Simulation summary

Q: What does optB88-vdW//r2SCAN+rVV10 give for butanethiol adsorbed on amorphous HfO$_{2}$ film surface with an areal OH density of 6.7/nm² (simulation cell cross-section 1.19 nm²) (remark: not checked against measurements; one patch of a glass that a learned potential made)?
A: The molecular ΔE$_{ads}$ (negative for binding) is -1.17 eV.

Task: estimate the RPBE + transition-state theory with a kT/h prefactor result for an O_3≡Si• defect near the interface of SiO$_{2}$ on the polar faces of 4H-SiC (4.6 Å into the amorphous SiO2 from interface 1, the Si face, (0001), of 4H-SiC against SiO2, total charge 0, reaction: Si-H + NH3 → Si-NH2 + H2) (remark: one path at one site in one model; an end point may not be fully relaxed; not checked against measurements).
Answer: log10(k$_{rev}$/s⁻¹) with zero-point energy correction at 125 °C -17.4 and log10(k$_{rev}$/s⁻¹) with zero-point energy correction at 400 °C -4.8

Task: estimate the r²SCAN result for the recoil ejection of TiO from the surface of initially bare TiN(100), then modified (added O: 2.8 per nm²) (kick along the outward normal to the group TiO as a whole, which has 5 Ti-N bonds to the surface and whose Ti lies 1.65 Å below the highest atom, 0.71 nm² cell at 0 K).
Answer: mean length of its Ti-N bonds to the surface (before the kick) 2.29 Å, Ti-O bond length within the group (before the kick) 1.65 Å, group Bader charge q$_{Bader}$ before recoil 1.02 e, pre-recoil Bader charge Q$_{B}$ of the Ti that receives the kick 1.93 e and average net atomic charge (Bader) per N atom bonded to it before the recoil is applied -1.69 e

Q: What does HSE06 ΔSCF on r2SCAN+rVV10 geometries give for a surface N atom (bonded to 2 H and Al, and to Al of the adsorbate; donating 2 H bonds to N; level with the adsorbate-free surface's top heavy atom; one of 2 alike) beside the adsorbed product of the step N-H* + AlBr3 → N-AlBr2* + HBr on AlN(10$\bar{1}$0) with 1 ML of NH$_{2}$ on Al and 1 ML of H on N (1 ML = one per top-layer atom of that element) (θ = 1.08 nm⁻²) (remark: its lab check passed, but had no case like this; the product may have lower forms)?
A: The N 1s BE (vs. E$_{vac}$ of the adsorbate-free surface, one-point calibration to experiment) is 402.39 eV and the N 1s binding energy shift relative to the substrate peak is 1.45 eV.

Q: What does a collision-limit estimate on ωB97M(2)//PBE0-D3(BJ) give for the gas-phase reaction [AgEt]2 → 2 AgEt (remark: not checked against measurements)?
A: The log10 of the upper limit to the high-pressure-limit rate constant (s⁻¹) at 200 °C is 8.3, the log10 of the upper limit to the high-pressure-limit rate constant (s⁻¹) at 300 °C is 9.9 and the log10 of the upper limit to the high-pressure-limit rate constant (s⁻¹) at 400 °C is 11.1.

Task: estimate the PBEsol result for the band of the O-H stretch of OH bonded to Hf and Si (one mode per cell) at the reacting site after the step O-H* + HfCl4 → O-HfCl3* + HCl on fully passivated Si(100)-2×1 with one OH on each dimer atom along one side of the row and one H on each along the other (supercell cross-section 1.2 nm²) (remark: not checked against measurements; the product may have lower forms; rough, from few k-points).
Answer: IR band intensity per simulation cell (sum over both field directions parallel to the surface) 2.7 km/mol

Q: What does r²SCAN give for 4H-SiC (P63mc) with Ga on 1.56% of the Si sites (7.6×10²⁰ cm⁻³) (periodic array of neutral dopants, site beside 4 C (hexagonal), at the undoped r2SCAN lattice, site symmetry 3m, no spin-orbit coupling) (remark: the same calculation in HSE06 missed its lab check; another form is close in energy, and other methods may prefer it)?
A: The plasma effective mass of holes (undoped host, rigid bands, same carrier density) is 1.10 m_e and the unscreened plasma energy of the undoped host in the rigid-band approximation at the same hole concentration is 0.972 eV.

Task: estimate the r2SCAN with half a core hole result for an O atom (neighbours Zn at 2.03 Å (which has 4 O), In at 2.09 Å (5 O), In at 2.12 Å (5 O), In at 2.34 Å (6 O); 2.43 Å from the defect) at an O vacancy (charge +2; the missing O was bonded to 2 In and 2 Zn; nearest metals In at 2.4 Å, Zn at 2.7 Å, In at 2.8 Å, Zn at 3.2 Å and In at 3.6 Å) in amorphous 2:1:2 indium-gallium-zinc oxide (spectrum broadened by 1 eV, photon energies calibrated using the experimental ZnO peak) (remark: not checked against measurements; a learned potential made the glass; includes a lasting rearrangement of the glass).
Answer: oxygen K-edge photoabsorption cross section at peak 1 of 3 1.14 Mb, cross section at the 2nd of 3 maxima in the O K-edge NEXAFS 1.04 Mb and O K-edge XANES intensity at the top of peak 3 of 3 (as a cross section) 0.46 Mb

Q: What does PBEsol on HSE06 geometries give for B on Ge's site next to a vacancy of Ge in diamond-cubic Ge [Fd-3m] (at the measured lattice, charge 0, spin 1/2, about Cs symmetry, nucleus: Ge with 4 Ge at 2.45 to 2.47 Å, 2.47 Å from the atom with the most spin, mean of 2 alike) (remark: sensitive to the k-mesh)?
A: The site spin magnetisation (Voronoi-cell integration) is 0.040 electrons.

Q: What does HISS + one-dimensional multiphonon theory with HSE06 coupling give for a nitrogen-site vacancy in sinoite (Si$_{2}$N$_{2}$O) (spin-polarized, total moment 0 μB at charge state -1 and 1 μB at charge state -2) (remark: such values missed their lab check badly, and real capture can be far faster)?
A: The direct multiphonon electron capture cross-section at 300 K, charge state -1 is 1.5e-18 cm².

Task: estimate the scalar-relativistic r2SCAN result for an isolated pair of neutral Br and Ta atoms (lowest electronic state found, positive if the Ta end is positive).
Answer: electric dipole moment μ(r = 0.8 Å) -3.31 D, electric dipole moment μ(r = 0.9 Å) -2.61 D, electric dipole moment μ(r = 1 Å) -1.94 D, electric dipole moment μ(r = 1.1 Å) -1.46 D, electric dipole moment μ(r = 1.2 Å) -1.52 D and electric dipole moment μ(r = 1.3 Å) -0.51 D

Task: estimate the r2SCAN with semicore states result for an O atom (bonded to 2 In and 2 Zn at 2.02 to 2.23 Å) in amorphous 3:1:2 indium-gallium-zinc oxide (defect-free, melt-quenched sample 2) (remark: such values missed their lab check; a learned potential made the glass).
Answer: ¹⁷O quadrupole coupling C_Q (eQV_zz/h) 3.98 MHz